{"compound": "tetragonal CaY4BiSe4", "space_group": "I4/m, No. 87", "method": "r2SCAN+rVV10", "compression modulus [GPa]": 72}
{"compound": "Sc3MnCo4Ru4Al4", "space_group": "P-43m", "method": "r2SCAN", "compression modulus [GPa]": 148}